Within optB88-vdW, the Ir$_{\mathrm{W}}^{0}$ defect in CoIrW$_2$ (P4/mmm, #123) (32-atom host supercell) is found to have a mean density of states in a window of roughly ±0.4 eV centred on E$_F$ of 0.614 states/eV per atom.
HfNi2B2 (I4/mmm) was studied in HSEsol, where its mean density of states in a window of roughly ±0.4 eV centred on E$_F$ equals 0.357 states/eV per atom.
A neutral In vacancy (4-fold site) in MgIn5Se8 (I-4m2) (28-atom cell) was studied in HSE, where its mean density of states in a window of roughly ±0.4 eV centred on E$_F$ equals 0.465 states/eV per atom.
Within r²SCAN, the Cd$_{\mathrm{Pt}}$ defect in L10 NiPt (25% Cd-doped) (remark: doubtful) is found to have a mean density of states in a window of roughly ±0.4 eV centred on E$_F$ of 0.962 states/eV per atom, a spin polarisation in the vicinity of the Fermi level of -49.72 %, a total spin moment m$_s$ of the cell of 3.217 μB and a maximum atom-resolved spin moment of 0.658 μB.
Zr substituting for Y in YB4 (P4/mbm) (1 in 8) was studied in r²SCAN, where its mean density of states in a window of roughly ±0.4 eV centred on E$_F$ equals 0.113 states/eV per atom.
Within HSE, Co$_5$Ni$_6$Pt$_3$ (P3m1, #156) (remark: doubtful: the cell isn't fully relaxed) is found to have a mean density of states in a window of roughly ±0.4 eV centred on E$_F$ of 0.425 states/eV per atom, a spin polarisation in the vicinity of the Fermi level of -40.87 % and a maximum atom-resolved spin moment of 2.282 μB.
Within GGA-PBEsol, the Hf$_{\mathrm{Pt}}$ defect in BPt$_2$ (P6$_3$/mmc, #194) (25% Hf-doped) is found to have a mean density of states in a window of roughly ±0.4 eV centred on E$_F$ of 0.613 states/eV per atom.
Within SCAN, Si$_5$Ta$_2$Zr$_4$ (C2/m, #12) is found to have a mean density of states in a window of roughly ±0.4 eV centred on E$_F$ of 0.431 states/eV per atom.
The V$_{\mathrm{Mg}}^{0}$ defect (next to 3 Ge, 1 Ir, 4 Mg and 3 Pd) in Ge$_2$IrMg$_4$Pd (P-6m2, #187) (32-atom host supercell) was studied in GGA-PBEsol, where its mean density of states in a window of roughly ±0.4 eV centred on E$_F$ equals 0.269 states/eV per atom.
The Ru$_{\mathrm{Ta}}$ defect (7-fold site) in B$_4$Ta$_3$ (Immm, #71) (1 out of 15) was studied in rev-vdW-DF2, where its mean density of states in a window of roughly ±0.4 eV centred on E$_F$ equals 0.306 states/eV per atom.
AgIn$_{12}$Mg$_3$ (P4/mmm, #123) was studied in GGA-PBEsol, where its mean density of states in a window of roughly ±0.4 eV centred on E$_F$ equals 0.417 states/eV per atom.
Ag$_3$AuIn$_2$Ni$_6$ (P3m1, #156) was studied in GGA-PBEsol, where its mean density of states in a window of roughly ±0.4 eV centred on E$_F$ equals 1.039 states/eV per atom.